Q: What does HSE give for Ta on Hf's site in HfO2 (Pca21) (charge -2, spin 1/2, about C1 symmetry, nucleus: Ta with 6 O at 2.06 to 2.37 Å, part of the defect and with the most spin) (remark: transition-metal guests' couplings missed their lab check; this charge is never the stable one; much of the isotropic part may be the PAW potential's error; the PAW potential made test molecules' isotropic parts too large; the electron may be partly the host's own; the orbital term is left out, and may be large; the isotropic part lacks core polarization; in a test radical the isotropic part was over 25% off the all-electron value)?
A: The principal ¹⁸¹Ta hyperfine value (smallest in size) is -126 MHz, the principal ¹⁸¹Ta hyperfine value (middle in size) is -232 MHz and the principal ¹⁸¹Ta hyperfine value (largest in size) is -299 MHz.

Task: estimate the RPBE on r2SCAN geometries result for Sn substituted at the Pd position in non-crystalline Pd80Si20 (mean value over the sites sampled) (remark: not checked against measurements; a learned potential made the glass; sites were chosen for an easy hop of the host's atom).
Answer: barrier to hop into a neighbouring Pd vacancy 0.14 eV

Q: What does HSE06 ΔSCF on r2SCAN+rVV10 geometries give for an Al atom (bonded to O and 2 C, and to F of the surface) of intact adsorbed AlMe2(OiPr) on a-Al2O3 with F coverage of 7.2 nm⁻² (surface coverage 0.90 nm⁻²) (remark: not checked against measurements; one small patch, and a learned potential made the glass; the surface is metastable, as it has a lower form; a bond of the surface opens)?
A: The core-level Al 2p3/2 binding-energy shift (relative to Al bonded to O and 2 C in gaseous AlMe2(OiPr)) is 0.42 eV.

Q: What does r²SCAN give for a Ga atom (bonded to 5 O at 1.90 to 2.00 Å) in glassy Ga2O3 (pristine, quenched model 6) (remark: such values missed their lab check; a learned potential made the glass)?
A: The quadrupole coupling C_Q of ⁷¹Ga is 22.3 MHz and the field-gradient asymmetry η is 0.08.

Task: estimate the r²SCAN result for diffusion of Al in the plane of the coincidence interface of Rh(111) with Si-terminated 3C-SiC(111) (surface cell ratio 4:3, misorientation 30°, ε1 = 0.7% and ε2 = 0.7% in SiC) (remark: this method missed its lab check; an idealized interface).
Answer: migration barrier of the pair of substitutional Al and a vacancy on Rh sites (along [-101]) 1.65 eV and migration barrier of the pair of substitutional Al and a vacancy on Rh sites (along [1-21]) 1.65 eV

Q: What does r²SCAN give for an O atom (bonded to 2 Ga and 1 Zn; 2.41 Å from the defect) at an O vacancy holding two H (charge +2; as one H on metal and a hydroxyl; the missing O was bonded to 3 Ga; nearest metals Ga at 1.9 Å, Ga at 2.0 Å, Ga at 2.1 Å, Zn at 3.0 Å and Ga at 3.1 Å) in amorphous Ga-Zn oxide (Ga:Zn = 5:1) (remark: such values missed their lab check; a learned potential made the glass)?
A: The quadrupole coupling C_Q of ¹⁷O is 5.28 MHz and the field-gradient asymmetry η is 0.64.

Q: What does r²SCAN give for an O atom (neighbours Ga at 1.84 Å (which has 4 O), Ga at 1.86 Å (5 O), Zn at 1.95 Å (3 O); 3.84 Å from the defect) at an O vacancy holding one H (charge 0; as H on metal; the missing O was bonded to 1 Ga and 2 Zn; nearest metals Ga at 1.7 Å, Zn at 2.0 Å, Zn at 2.1 Å, Ga at 2.9 Å and Zn at 3.3 Å) in amorphous Ga-Zn oxide (Ga:Zn = 1:1) (remark: not checked against measurements; a learned potential made the glass; it may ionize in a larger cell; this form is never the stable one in HSE06)?
A: The isotropic ¹⁷O hyperfine coupling is -42.7 MHz, the principal ¹⁷O hyperfine value (smallest in size) is -36.3 MHz, the principal ¹⁷O hyperfine value (middle in size) is -36.5 MHz and the principal ¹⁷O hyperfine value (largest in size) is -55.4 MHz.

Q: What does r2SCAN+rVV10 give for h-BN-like AlN with 4.17% Sb substitution on the cation sublattice, layers constrained to be planar (stress-free, Al46Sb2N48 SQS supercell, one configuration)?
A: The mean Bader charge of Al is 2.52 e, the mean Bader charge of Sb is 1.62 e and the mean Bader charge of N is -2.49 e.

Task: estimate the r²SCAN result for a free-standing 1.16 nm thick (111) film of TaC (Fm-3m) (9 atomic layers, both faces Ta-terminated, 300 K, current along [10-1], by projection on atomic spheres).
Answer: share of the ballistic conductance (layer 1 from the top, Ta) 19.4 %, share of the ballistic conductance (layer 2 from the top, C) 2.5 %, share of the ballistic conductance (layer 3 from the top, Ta) 13.5 %, share of the ballistic conductance (layer 4 from the top, C) 3.2 % and share of the ballistic conductance (layer 5 from the top, Ta) 22.9 %

Task: estimate the HSE result for the In_Ga–Zn_Ga pair in GaN (charge 0, spin 1/2, about Cs symmetry, nucleus: N with 2 Ga at 1.91 Å, 1 Zn at 1.98 Å and 1 In at 2.12 Å, 3.16 Å from the atom with the most spin).
Answer: net p spin on the atom (in its PAW sphere) 0.107 electrons

Task: estimate the HSE06 on r2SCAN geometries result for an O atom (bonded to 2 In and 1 Ga; 3.04 Å from the defect) at an O vacancy with one H 2.2 Å away (charge -1; as H on metal; the missing O was bonded to 2 In and 1 Ga; the metals nearest to the vacant site are In at 1.4 Å, In at 1.9 Å, Ga at 2.9 Å, Zn at 3.0 Å and Ga at 3.1 Å) in amorphous InGaZnO4 with a low mass density of 5.53 g cm⁻³ (remark: such values missed their lab check; a learned potential made the glass; it may ionize in a larger cell; metals trap two of the electrons, and in HSE06 such forms are almost never as stable as charge +1).
Answer: quadrupole coupling C_Q of ¹⁷O 6.05 MHz

Q: What does HISS give for Ir_Al in AlN (total magnetic moment 2 μB for q = 0 and 3 μB for q = -1) (remark: such values missed their lab check)?
A: The vertical emission energy if radiative (electron capture at charge 0) is 1.94 eV, the vertical photoionization energy (electron release from charge -1) is 4.03 eV, the vertical emission energy if radiative (hole capture at charge -1) is 2.58 eV and the vertical photoionization energy (hole release from charge 0) is 4.68 eV.

Q: What does transition-state theory on PBEsol give for a Pb monomer on Rh(111) (remark: the same calculation in r2SCAN+rVV10 missed its lab check on barriers)?
A: The rate per path of hopping in the easiest direction (25 °C) is 3.4e+10 s⁻¹.

Task: estimate the r2SCAN+rVV10 result for the etch step (*Si)2(*SiH)SnH + H2O2(g) → (*Si)(*SiH)SnH(OH) + *Si(OH) (H2O2 breaking the Sn-Si back bond; Sn in place of the reacting Si atom) on dimerized Si(100)-(2×1) with one terminal Si-H bond per dimer atom (in-plane cell area of 1.18 nm²) (remark: its k-points omit Γ, so the gap may be too wide).
Answer: highest occupied level of the slab (before the step, relative to vacuum) -5.16 eV and lowest unoccupied level of the slab (before the step, relative to vacuum) -3.50 eV

Q: What does DD-PBE0 + transition-state theory with r2SCAN prefactors give for interstitial H in amorphous In-W-Zn oxide (In:W:Zn = 3:1:2) (155-atom sample no. 2) (remark: a learned potential made the glass; the activation energy is too high, to judge by measurements on In-Ga-Zn oxides)?
A: The log10 of the defect's diffusivity in cm²/s (at 100 °C, Fermi level at the conduction band minimum, with trapping at charge -1) is -30.9, the log10 of the defect's diffusivity in cm²/s (at 200 °C, Fermi level at the conduction band minimum, with trapping at charge -1) is -24.5, the log10 of the defect's diffusivity in cm²/s (at 300 °C, Fermi level at the conduction band minimum, with trapping at charge -1) is -20.2 and the log10 of the defect's diffusivity in cm²/s (at 400 °C, Fermi level at the conduction band minimum, with trapping at charge -1) is -17.3.

Q: What does r²SCAN give for the Hf_Si substitutional defect near the interface of Hf0.5Zr0.5O2(100) in its orthorhombic phase on amorphous SiO2 (within a-SiO2, 1.0 Å beyond interface 2, first shell of 5 O) (remark: one site in one model; involves a charge at which the stack's own anions bond to each other; the same calculation in HSE06 missed its lab check)?
A: The effective correlation energy U (charge +1) is -0.63 eV.